When an O dangling bond (backed by two Hf) with F in place of the O near the interface of amorphous HfO2 on monolayer WS2 (1.4 Å into the amorphous HfO2 from interface 2) is calculated with r2SCAN+rVV10 (remark: one site in one model; shallow levels aren't counted), the stable charge state across the band gap of monolayer WS2 is 0.00 e. When the reaction HCHO* → HCO* + H* on Ru(0001) precovered with 1.3 PhEt per nm² (1.59 nm² cell, PhEt: ethylbenzene) is calculated with rev-vdW-DF2 (remark: this method missed its lab check on clean surfaces' barriers; any barrier to entering the layer is left out), the E_a,app (from the gas-phase reactant) is -1.32 eV. We ran HSE06 on r2SCAN geometries on an In atom (bonded to 5 O; 2.75 Å from the defect) at interstitial H (charge -1; as H on metal; nearest metals Zn at 1.7 Å, In at 2.0 Å, In at 2.8 Å, Zn at 3.1 Å and Ga at 3.4 Å) in amorphous In-Ga-Zn oxide (In:Ga:Zn = 1:1:2) (remark: such values missed their lab check, which had only other elements; a learned potential made the glass; usually not the lowest form at this charge; the sign means little, as η is near 1) and found that its nuclear quadrupole interaction constant C_Q(¹¹⁵In) is -221 MHz. When the As–Bi complex (As_Ge–Bi_Ge) in diamond-cubic Ge (Fd-3m) (at the measured lattice, charge 0, atom: Bi with 3 Ge at 2.71 Å and 1 As at 3.30 Å, part of the defect) is calculated with r2SCAN ΔSCF (remark: such values missed their lab check, which had only other elements; one k-point can split like atoms by about 0.3 eV; the frozen core may make Bi's shifts too large), the ΔE_B(Bi 4f) relative to Bi_Ge (q = +1) is -0.75 eV, the initial-state component of the Bi 4f XPS chemical shift, referenced to bismuth substituting for germanium in the +1 charge state is -0.74 eV and the core-hole screening contribution to the Bi 4f binding-energy shift with respect to substitutional Bi_Ge with charge +1 is -0.01 eV. We ran PBEsol on HSE06 geometries on a Nb atom occupying a Ga lattice site (Nb_Ga) in beta-Ga2O3 (C2/m) (charge +1, spin 1/2, on the Ga site with 6 O at a mean 2.00 Å, about Cs symmetry, nucleus: Nb with 6 O at 1.97 to 2.14 Å, part of the defect and with the most spin) (remark: transition-metal guests' couplings missed their lab check; the orbital term is left out, and may be large) and found that its anisotropic hyperfine constant b of ⁹³Nb (A∥ = a + 2b) is -95.1 MHz. We ran DFT-r2SCAN on a Ga atom (neighbours O at 1.82, 1.83 and 1.86 Å; H at 1.64 Å; nearest metal Ga at 3.01 Å; 1.64 Å from the defect) at an O vacancy holding two H (charge +2; as one H on metal and a hydroxyl; the missing O was bonded to 1 In and 2 Ga; nearest metals Ga at 1.9 Å, In at 1.9 Å, Ga at 3.1 Å, Ga at 3.2 Å and Ga at 3.6 Å) in amorphous In-Ga-Zn oxide (In:Ga:Zn = 2:3:1) (remark: not checked against measurements; a learned potential made the glass; includes a lasting rearrangement of the glass; without the cell's charged background, about 0.2 eV higher per unit of positive charge; with the core hole its sign may differ) and found that its initial-state chemical shift of the Ga 1s binding energy from its mean in the defect-free film is 0.55 eV and its ΔE_B(Ga 1s, initial state) with respect to the same site in the defect-free cell is 0.46 eV. When a Sc atom occupying a Si lattice site (Sc_Si) in Si2CN4 (Aea2) is calculated with DFT-r2SCAN, the number of unpaired spins in charge state 0 is 1 and the number of unpaired spins in charge state -1 is 0.0. We ran DFT-PBEsol on a single Ni adatom on Ag(100) (remark: the same calculation in r2SCAN+rVV10 missed its lab check on metal adatoms) and found that its adatom binding energy relative to the free atom (negative = bound) is -3.555 eV. We ran harmonic transition-state theory on r2SCAN+rVV10//rev-vdW-DF2 on the reaction Ir(CH2CHCHCH2)(Cp)* → Ir(CH2CHCCH2)(Cp)* + H* on Ir(211) precovered with 1.6 (Cp) per nm² (1.82 nm² cell) (remark: the same calculation in rev-vdW-DF2 missed its lab check on clean surfaces' barriers; may be too fast, as any rise to the separated fragments isn't counted) and found that its log₁₀ of the forward rate constant k_f (s⁻¹) at 200 °C is 3.9, its log₁₀ of the forward rate constant k_f (s⁻¹) at 300 °C is 5.5, its log₁₀ of the forward rate constant k_f (s⁻¹) at 400 °C is 6.6 and its log10(s_r) at 300 °C, with s_r the reactive sticking coefficient without blocking by the layer is 0.0. We ran RPBE//r2SCAN+rVV10 on the reaction In(PEt3)* + 3 F* → In vacancy + InF3(PEt3)(g) at a top In atom (originally bonded to 3 O and 3 F) on fluorinated (111) facet of bixbyite In2O3 carrying 3.4 F per square nanometre (1.78 nm² cell) (remark: not checked against measurements; a state may be metastable) and found that its E_des of the etch product is 2.28 eV. When one Cl2 molecule on free-standing monolayer 1H-MoS2 with a vacancy of one Mo and all its six S neighbours (dissociated and chemisorbed) is calculated with r2SCAN+rVV10 (remark: one such state, which may not be the lowest), the distance between the center of mass and the sheet midplane is 0.00 angstrom, the lateral dist. from CoM to defect center is 0.75 angstrom, the Bader charge of the molecule's atoms together is -1.10 e, the minimum distance between Cl of the molecule and Mo of the sheet is 2.38 angstrom, the Cl-Cl distance between the molecule's formerly bonded atoms is 3.436 Å and the largest sheet-atom displacement is 0.30 angstrom. We ran harmonic transition-state theory on rev-vdW-DF2 on the NH3* + I* → NH2* + HI* step on the (110) surface of CoSi2 with mixed Co/Si termination (remark: this method missed its lab check on barriers) and found that its 200 °C forward rate constant per site at unit coverages, log10(k/s⁻¹) is -1.3, its 300 °C forward rate constant per site at unit coverages, log10(k/s⁻¹) is 1.1, its 400 °C forward rate constant per site at unit coverages, log10(k/s⁻¹) is 2.8 and its 300 °C reverse rate constant per site at unit coverages, log10(k/s⁻¹) is 8.5.